Task: estimate the DD-RSH-CAM result for a vacancy on the sulfur sublattice in PdBaS2 (space group Cmcm, #63) (remark: further charges may be stable).
Answer: (+/2+) defect level above the top of the valence band 0.35 eV, (+/2+) defect level below the bottom of the conduction band 1.60 eV, (0/+) defect level above the top of the valence band 1.26 eV and donor ionization energy (0/+) 0.69 eV

Task: estimate the DD-RSH-CAM result for a hydrogen interstitial in chalcopyrite ZnSiSb2.
Answer: (-/+) defect level above the top of the valence band 0.28 eV and (-/+) defect level below the bottom of the conduction band 0.80 eV